Calculated properties

rigid-ion Morse (force field) predicts that the (100) surface of Mg3Zn2O5 (C2/m) (8.7 Å film) has a surface energy of 2.77 J/m².
PBE+D3(BJ) gives a P dopant on a S site (P_S) (next to 3 Sn) in HfSn₂S₆ (C2/m, #12) (1 in 18) (remark: doubtful) a net spin moment of the cell of 0.293 μB and a largest spin moment on one atom of 0.053 μB.